Calculations on an In atom (bonded to 5 O; 3.64 Å from the defect) at an O vacancy with one H 2.9 Å away (charge -1; as H on metal; the missing O was bonded to 3 In and 1 Zn; the metals nearest to the vacant site are In at 1.9 Å, In at 2.1 Å, Zn at 2.2 Å, In at 2.2 Å and In at 3.6 Å) in amorphous In-Ga-Zn oxide (In:Ga:Zn = 4:1:1) with LAK on r²SCAN geometries (remark: such values missed their lab check, which had only other elements; a learned potential made the glass; it may ionize in a larger cell; metals trap two of the electrons, and in HSE06 such forms are almost never as stable as charge +1) yield a ¹¹⁵In NMR quadrupolar coupling parameter C_Q of -204 MHz.

Calculations on an In atom (bonded to 6 O; 3.31 Å from the defect) at interstitial H (charge +1; as a hydroxyl; nearest metals In at 2.5 Å, In at 2.6 Å, In at 2.8 Å, Ga at 2.9 Å and In at 3.0 Å) in In-Ga-O in the amorphous phase (In:Ga at. ratio 2:1) with r2SCAN (remark: such values missed their lab check, which had only other elements; a learned potential made the glass; includes a lasting rearrangement of the glass) yield a ¹¹⁵In NMR quadrupolar coupling parameter C_Q of -224 MHz and an electric-field-gradient (EFG) asymmetry η of 0.54.

With r2SCAN, we obtain for an In atom (with a share of the trapped electrons; neighbours O at 2.11, 2.16, 2.23 and 2.54 Å; nearest metal In at 2.87 Å; 1.7 Å from the defect) at an O vacancy (charge 0; the missing O was bonded to 3 In; nearest metals In at 1.7 Å, In at 2.1 Å, In at 3.4 Å, In at 3.6 Å and In at 3.8 Å) in In-Zn-O in the amorphous phase (In:Zn at. ratio 2:1) (remark: such values missed their lab check, which had only other elements; a learned potential made the glass; it may ionize in a larger cell) a ¹¹⁵In NMR quadrupolar coupling parameter C_Q of -231 MHz and an electric-field-gradient (EFG) asymmetry η of 0.39.

With LAK on r²SCAN geometries, we obtain for an In atom (bonded to 6 O at 2.03 to 2.33 Å) in In-Zn-O in the amorphous phase (In:Zn at. ratio 5:1) (non-defective cell, melt-quench realization 7) (remark: such values missed their lab check, which had only other elements; a learned potential made the glass; the sign means little, as η is near 1) a ¹¹⁵In NMR quadrupolar coupling parameter C_Q of 220 MHz.

Calculations on an In atom (bonded to 6 O at 2.14 to 2.29 Å) in amorphous In₂O₃ (a-In₂O₃) (non-defective cell, melt-quench realization 7) with LAK on r²SCAN geometries (remark: such values missed their lab check, which had only other elements; a learned potential made the glass) yield a ¹¹⁵In NMR quadrupolar coupling parameter C_Q of 189 MHz.

Calculations on an In atom (bonded to 6 O; 3.02 Å from the defect) at interstitial H (charge -1; as H on metal; nearest metals Ga at 1.6 Å, Ga at 2.9 Å, In at 2.9 Å, In at 3.0 Å and Ga at 3.2 Å) in In-Ga-O in the amorphous phase (In:Ga at. ratio 3:1) with r2SCAN (remark: such values missed their lab check, which had only other elements; a learned potential made the glass; usually not the lowest form at this charge) yield a ¹¹⁵In NMR quadrupolar coupling parameter C_Q of 347 MHz and an electric-field-gradient (EFG) asymmetry η of 0.66.